## CoCaSrF<sub>7</sub> (Pnma), for T = 300 K
r2SCAN+U results
phonon frequency at 50% of cumulative κ<sub>lat</sub> (grain size 100 nm): 79 cm⁻¹
phonon frequency at 90% of cumulative κ<sub>lat</sub> (grain size 100 nm): 334 cm⁻¹

## Be<sub>3</sub>Zn<sub>4</sub>Si<sub>3</sub>O<sub>12</sub>S (P-43n)
r2SCAN meta-GGA results
remark: signs depend on the cell's orientation
piezoelectric strain coefficient d<sub>14</sub>: 1.0 pC/N

## Sr2ScAlO5 (Cmc21)
r2SCAN meta-GGA results
single-axis rms displacement u<sub>rms</sub> (Sr, 0 K): 0.039 Å
single-axis rms displacement u<sub>rms</sub> (Sc, 0 K): 0.041 Å
single-axis rms displacement u<sub>rms</sub> (Al, 0 K): 0.044 Å
single-axis rms displacement u<sub>rms</sub> (O, 0 K): 0.056 Å

## LaAu<sub>2</sub>S<sub>4</sub>O<sub>16</sub> (C2/m)
r2SCAN meta-GGA results
net magnetization: 0.04 Bohr magnetons per atom

## AlBa<sub>2</sub>H<sub>7</sub> (C2/c)
r2SCAN meta-GGA results
shortest Al–H distance: 1.73 Å
shortest Ba–H distance: 2.58 Å

## AlCa<sub>6</sub>N<sub>5</sub> (P6<sub>3</sub>/mcm)
r2SCAN+SOC results
remark: The undoped crystal's own electrons and holes change the coefficient by 10 μV/K or more up to 10¹⁹ per cm³ at 900 K, and the second set's often at heavier doping and lower temperature too. Those values, of which some even have their sign reversed, hang on the gap, and on giving electrons and holes the same relaxation time. r2SCAN usually makes a gap too narrow. HSE06 gives these bands a gap of 1.50 eV
intrinsic thermopower at 600 K with a scattering rate proportional to the density of states: -771 uV/K
intrinsic thermopower at 900 K with a scattering rate proportional to the density of states: -502 uV/K

## CaSrBa<sub>2</sub>Se<sub>4</sub> (P2/m), for T = 600 K
r2SCAN+rVV10 results
phononic part of the thermal conductivity: 2.3 W/(m K)
isotopically pure lattice thermal conductivity: 2.3 W/(m K)
lattice thermal conductivity at a crystallite size of 100 nm: 1.7 W/(m K)
phonon thermal diffusivity: 1.8 mm²/s
heat capacity at constant volume (C<sub>v</sub>): 1.29 MJ/(m³ K)
specific-heat-weighted anharmonic phonon linewidth in percent of frequency: 3.0

## h-boron nitride (P6<sub>3</sub>/mmc), mobile electrons
PBEsol on HSE06 bands results
remark: The power factor isn't converged with the carriers' mesh of wavevectors
multivalley density of states effective mass (300 K): 2.4 m_0
effective density of states (300 K): 9.3 ×10¹⁹ per cm³
calculated Seebeck coefficient S at room temperature and 1 × 10¹⁸ cm⁻³: -590 uV/K
PF_max (model, 300 K): 44 μW/(cm K²)
ε<sub>inf</sub>: 3.70
static dielectric constant: 5.1

## As<sub>2</sub>Te<sub>2</sub>Se (R-3m), mobile electrons
r2SCAN+SOC results
remark: The undoped crystal's own electrons and holes change the coefficient by 10 μV/K or more up to 10¹⁸ per cm³ at 600 K and up to 10¹⁹ at 900 K, and the second set's often at heavier doping and lower temperature too. Those values hang on the gap, and on giving electrons and holes the same relaxation time. r2SCAN usually makes a gap too narrow. HSE06 gives these bands a gap of 0.62 eV
maximum power factor divided by relaxation time at room temperature: 20 ×10¹⁰ W/(m K² s)
maximum power factor divided by relaxation time at 600 K: 72 ×10¹⁰ W/(m K² s)
maximum power factor divided by relaxation time at 900 K: 130 ×10¹⁰ W/(m K² s)

## In2Te2Se (I41md), electrons
HSE06+SOC results
S (300 K, doping 1e+18 cm⁻³): -370 uV/K
S (300 K, doping 1e+19 cm⁻³): -216 uV/K
S (300 K, doping 1e+20 cm⁻³): -131 uV/K
S (300 K, doping 1e+21 cm⁻³): -41 uV/K

## CdCu<sub>2</sub>GeSe<sub>2</sub>S<sub>2</sub> (C2)
r2SCAN+SOC results
remark: The undoped crystal's own electrons and holes change the coefficient by 10 μV/K or more up to 10¹⁸ per cm³ at 600 K and up to 10¹⁹ at 900 K, and the second set's often at heavier doping and lower temperature too. Those values, of which some even have their sign reversed, hang on the gap, and on giving electrons and holes the same relaxation time. r2SCAN usually makes a gap too narrow. HSE06 gives these bands a gap of 1.18 eV
undoped electrical conductivity over relaxation time at room temperature: 0.00034 ×10¹⁸ per Ω m s
undoped electrical conductivity over relaxation time at 600 K: 0.071 ×10¹⁸ per Ω m s
undoped electrical conductivity over relaxation time at 900 K: 0.51 ×10¹⁸ per Ω m s

## SrB<sub>2</sub>C<sub>2</sub> (I4/mcm), p-type conduction
r2SCAN+SOC results
remark: The undoped crystal's own electrons and holes change the coefficient by 10 μV/K or more up to 10¹⁸ per cm³ at 600 K and up to 10¹⁹ at 900 K, and the second set's often at heavier doping and lower temperature too. Those values hang on the gap, and on giving electrons and holes the same relaxation time. r2SCAN usually makes a gap too narrow. HSE06 gives these bands a gap of 0.85 eV
S (900 K, doping 1e+18 cm⁻³): 78 uV/K
S (900 K, doping 1e+19 cm⁻³): 299 uV/K
S (900 K, doping 1e+20 cm⁻³): 368 uV/K
S (900 K, doping 1e+21 cm⁻³): 201 uV/K